{"compound": "Mg5S4Te", "space_group": "I-4", "method": "hybrid DFT (HSE06)", "electron band mass [m_e]": 0.24}
{"compound": "C4H6N2O4", "space_group": "P-1", "system": "3 GPa", "method": "rVV10", "remark": "doubtful", "electron band mass [m_e]": 4.16}
{"compound": "cubic perovskite PbSnO3", "method": "DFT (r2SCAN)", "electron band mass [m_e]": 0.27}
{"compound": "Ga3Se2S", "space_group": "P3m1", "method": "r2SCAN+D3(BJ)", "electron band mass [m_e]": 0.21}
{"compound": "SrTa2O6", "space_group": "P-31m", "system": "biaxially strained by -1.2% in the (10-10) plane", "method": "GLLB-SC", "remark": "doubtful", "electron band mass [m_e]": 1.93}
{"compound": "C3H5NTe2", "space_group": "P-1", "method": "rVV10", "remark": "doubtful", "electron band mass [m_e]": 1.12}
{"compound": "Sc2Hg3Sb4", "space_group": "P-43m", "system": "+1.2% uniaxial strain along [110]", "method": "DFT (r2SCAN)", "electron band mass [m_e]": 0.43}
{"compound": "Tl2Ga2S3Te", "space_group": "Pm", "method": "DFT (r2SCAN)", "electron band mass [m_e]": 0.31}